Computed values

Calculations on an O vacancy (charge +1) in amorphous InGaZnO4 of low density (5.53 g/cm³) with r²SCAN (remark: not checked against measurements; a learned potential made the glass; such forms are almost never the stable ones; some sites may ionize in a larger cell) yield a standard deviation of the whole ESR pattern from In, Ga and H hyperfine splittings (mean over 29 sites) of 192.1 mT, a standard deviation of the whole ESR pattern from In, Ga and H hyperfine splittings (lowest of 29 sites) of 11.5 mT, a standard deviation of the whole ESR pattern from In, Ga and H hyperfine splittings (highest of 29 sites) of 532.5 mT and a scatter (1σ) of the standard deviation of the whole ESR pattern from In, Ga and H hyperfine splittings (over 29 sites) of 147.8 mT.